compound; system; functional; remark; lattice thermal conductivity (LTC) with 1 × 10^21 defects/cm^3 at room temperature [W m-1 K-1]
4H-silicon carbide; fluorine substitutional on carbon (FC), 4H polytype, hexagonal (h) C site, charge +1, F relaxed off the site, no free-carrier scattering, averaged over directions; r2SCAN + T-matrix and Boltzmann transport; "this method missed its lab check on dopants that give free carriers; the defect's scattering is probably a little low; rough, as it's largely extrapolated to long waves"; 65.2